compound	space group	theory	result
CuGaPt2Sr	I-4m2	r²SCAN	partial DOS of Sr 4d states at EF per eV and Sr atom 0.33; partial DOS of Pt 5d states at EF per eV and Pt atom 0.30; partial DOS of Cu 3d states at EF per eV and Cu atom 0.13; partial DOS of Ga 4s states at EF per eV and Ga atom 0.077; partial DOS of Ga 4p states at EF per eV and Ga atom 0.48
Ca2In3Sn	Pmm2	r²SCAN	partial DOS of Ca 3d states at EF per eV and Ca atom 0.42; partial DOS of In 5s states at EF per eV and In atom 0.086; partial DOS of In 5p states at EF per eV and In atom 0.36; partial DOS of Sn 5s states at EF per eV and Sn atom 0.070; partial DOS of Sn 5p states at EF per eV and Sn atom 0.37
Co2Ga7Mg3	C2/c	r²SCAN	partial DOS of Co 3d states at EF per eV and Co atom 0.93; partial DOS of Ga 4s states at EF per eV and Ga atom 0.055; partial DOS of Ga 4p states at EF per eV and Ga atom 0.30
Ca2N2Sn3Sr5	Cmmm	r²SCAN	partial DOS of Sr 4d states at EF per eV and Sr atom 0.093; partial DOS of Ca 3d states at EF per eV and Ca atom 0.044; partial DOS of Sn 5s states at EF per eV and Sn atom 0.040; partial DOS of Sn 5p states at EF per eV and Sn atom 0.29; partial DOS of N 2p states at EF per eV and N atom 0.039
CoFeO6Sr2	I4/mmm	r²SCAN+U	partial DOS of Sr 4d states at EF per eV and Sr atom 0.003; partial DOS of Co 3d states at EF per eV and Co atom 0.095; partial DOS of Fe 3d states at EF per eV and Fe atom 0.10; partial DOS of O 2p states at EF per eV and O atom 0.15
B3WY	P21/m	r²SCAN	partial DOS of Y 4d states at EF per eV and Y atom 0.29; partial DOS of W 5d states at EF per eV and W atom 0.52; partial DOS of B 2p states at EF per eV and B atom 0.073
NbVWMo	F-43m	r²SCAN	partial DOS of Nb 4d states at EF per eV and Nb atom 0.60; partial DOS of V 3d states at EF per eV and V atom 1.12; partial DOS of W 5d states at EF per eV and W atom 0.40; partial DOS of Mo 4d states at EF per eV and Mo atom 0.42
Ba2RhPtZn6	Fm-3m	r²SCAN	partial DOS of Ba 5d states at EF per eV and Ba atom 0.46; partial DOS of Rh 4d states at EF per eV and Rh atom 0.13; partial DOS of Pt 5d states at EF per eV and Pt atom 0.078; partial DOS of Zn 3d states at EF per eV and Zn atom 0.004